interstitial hydrogen near the interface of SiO2 with Si0.75Ge0.25(110) pseudomorphically strained to Si, 9.4 Å inside Si0.75Ge0.25 from interface 2, neighbours 1 Ge + 1 Si (charge +1) and 1 Si (charge -1); r²SCAN (remark: one site in one model; includes a wider rearrangement of the stack; its depth differs with its charge; the same calculation in HSE06 missed its lab check); trap energy ET − EV for the +1/-1 transition, with respect to the Si0.75Ge0.25 valence band 0.31 eV